DFT results

HSE06 run on tetragonal Ba2MgCd4Al3 (P-4m2) finished: D(E) averaged from about 0.2 eV below to about 0.2 eV above E_F = 0.505 states/eV per atom
HSE06+D3(BJ) run on monoclinic NbSn2Se6 (C2/m), P = 2 GPa finished: D(E) averaged from about 0.2 eV below to about 0.2 eV above E_F = 0.117 states/eV per atom
PBEsol+SOC run on hexagonal TiZnSn (P63/mmc) finished: D(E) averaged from about 0.2 eV below to about 0.2 eV above E_F = 0.855 states/eV per atom, maximum spin magnetic moment on a single atom = 0.598 μ_B, maximum absolute site-resolved orbital moment m_orb = 0.008 μ_B
r²SCAN run on TaRu (Imma) finished: D(E) averaged from about 0.2 eV below to about 0.2 eV above E_F = 0.562 states/eV per atom, average band velocity magnitude at E_F = 4.569 10⁵ m/s
r²SCAN run on rhombohedral ordered ScAs0.5Sb0.5 (R-3m) finished: D(E) averaged from about 0.2 eV below to about 0.2 eV above E_F = 0.152 states/eV per atom, average band velocity magnitude at E_F = 6.665 10⁵ m/s, polycrystalline shear modulus in the Voigt-Reuss-Hill approximation = 48.58 GPa, Hill Young's modulus E_H = 121.2 GPa, total energy with respect to the P63/mmc structure = 10.71 meV atom⁻¹, Hill-averaged Poisson ratio = 0.247
WC run on β-USi2 (P6/mmm), (10-10)-plane biaxial strain: +1% finished: D(E) averaged from about 0.2 eV below to about 0.2 eV above E_F = 1.815 states/eV per atom, average band velocity magnitude at E_F = 1.732 10⁵ m/s, spin polarization ratio near the Fermi energy = 43.65 %, maximum spin magnetic moment on a single atom = 1.282 μ_B
TM run on cubic WCo2 (Fd-3m), ISPIN = 1 finished: D(E) averaged from about 0.2 eV below to about 0.2 eV above E_F = 1.599 states/eV per atom
rMS-RPBEl run on rhombohedral YCoF6 (R-3), same cell size and shape as InCoF6 (remark: doubtful: the average over energy may be far from the value at the Fermi level itself, and can even change the other way) finished: D(E) averaged from about 0.2 eV below to about 0.2 eV above E_F = 0.669 states/eV per atom
LDA run on Ta7Co (I4/mmm) finished: D(E) averaged from about 0.2 eV below to about 0.2 eV above E_F = 0.874 states/eV per atom, spin polarization ratio near the Fermi energy = 0.85 %, maximum spin magnetic moment on a single atom = 0.378 μ_B
GGA-PBEsol run on tetragonal MnIrCoAl (P4/nmm), uniaxial strain ε = +0.8% along [001] finished: D(E) averaged from about 0.2 eV below to about 0.2 eV above E_F = 0.652 states/eV per atom, spin polarization ratio near the Fermi energy = 85.21 %, maximum spin magnetic moment on a single atom = 3.000 μ_B, orbital magnetic moment μ_L of the most magnetic species = 0.048 μ_B, total energy per atom referenced to zero strain = 0.365 meV atom⁻¹, axial stress under uniaxial loading (tensile positive) = 1.348 GPa
BEEF-vdW run on orthorhombic RuGeO4 (Cmmm), same cell size and shape as RuWO4 finished: D(E) averaged from about 0.2 eV below to about 0.2 eV above E_F = 0.737 states/eV per atom
r²SCAN run on orthorhombic Co5Ni3Pt2 (Amm2), shear strain of +6.75% between the [010] and [001] directions finished: D(E) averaged from about 0.2 eV below to about 0.2 eV above E_F = 0.844 states/eV per atom, spin polarization ratio near the Fermi energy = -66.66 %, maximum spin magnetic moment on a single atom = 2.108 μ_B, total energy per atom referenced to zero strain = 12.64 meV atom⁻¹, σ_shear = 5.330 GPa
GGA-PBEsol run on tetragonal MoCrIr6 (P4/mmm) finished: D(E) averaged from about 0.2 eV below to about 0.2 eV above E_F = 0.649 states/eV per atom, spin polarization ratio near the Fermi energy = 41.85 %, maximum spin magnetic moment on a single atom = 1.960 μ_B
LDA run on Au, uniaxial strain ε = -1.2% along [110] finished: D(E) averaged from about 0.2 eV below to about 0.2 eV above E_F = 0.281 states/eV per atom, average band velocity magnitude at E_F = 13.47 10⁵ m/s
LDA run on tetragonal Pd5InSb (P4/mmm) finished: D(E) averaged from about 0.2 eV below to about 0.2 eV above E_F = 0.199 states/eV per atom
BEEF-vdW run on orthorhombic Zr2Ru3CoSi2Ge (Amm2) finished: D(E) averaged from about 0.2 eV below to about 0.2 eV above E_F = 0.629 states/eV per atom
LDA run on AgAuNiSn (P3m1), at 2.5 GPa finished: D(E) averaged from about 0.2 eV below to about 0.2 eV above E_F = 0.417 states/eV per atom, average band velocity magnitude at E_F = 5.815 10⁵ m/s
PBEsol+SOC run on FePd6Ni (P4/mmm) finished: D(E) averaged from about 0.2 eV below to about 0.2 eV above E_F = 1.271 states/eV per atom, maximum spin magnetic moment on a single atom = 3.212 μ_B, maximum absolute site-resolved orbital moment m_orb = 0.105 μ_B
GGA-PBEsol run on tetragonal HfMnIr2Co2Al2 (P-4m2) finished: D(E) averaged from about 0.2 eV below to about 0.2 eV above E_F = 0.200 states/eV per atom, spin polarization ratio near the Fermi energy = 88.71 %, maximum spin magnetic moment on a single atom = 3.081 μ_B
PBEsol+SOC run on PuSe2 (P4/nmm), +1% biaxial strain in the (001) plane finished: D(E) averaged from about 0.2 eV below to about 0.2 eV above E_F = 1.988 states/eV per atom, maximum spin magnetic moment on a single atom = 4.651 μ_B, maximum absolute site-resolved orbital moment m_orb = 2.496 μ_B
r²SCAN run on hexagonal TaCu3 (P63/mmc) finished: D(E) averaged from about 0.2 eV below to about 0.2 eV above E_F = 0.760 states/eV per atom
r²SCAN run on MoAu4 (I4/mmm) finished: D(E) averaged from about 0.2 eV below to about 0.2 eV above E_F = 0.421 states/eV per atom
SOGGA run on hexagonal Zr4NiGaN2 (P-6m2) finished: D(E) averaged from about 0.2 eV below to about 0.2 eV above E_F = 0.671 states/eV per atom
r²SCAN run on trigonal Ta3CrAl2C2 (P3m1), (0001) biaxial strain, ε_∥ = +3%, ε_⊥ = 0 finished: D(E) averaged from about 0.2 eV below to about 0.2 eV above E_F = 0.426 states/eV per atom, total energy per atom referenced to zero strain = 33.62 meV atom⁻¹, ⟨σ_∥⟩ (tension positive) = 12.27 GPa